Computed values

Formula  Method  Reaction entropy at 298 K and 1 bar [J/(mol K)]  Zero-point contribution to the reaction enthalpy [kJ/mol]
the gas-phase protolysis Sc(N(CH3)2)3 + N2H4 → Sc(N(CH3)2)2(NH2NH) + HN(CH3)2  ωB97X-D3(BJ)  18.1  0.9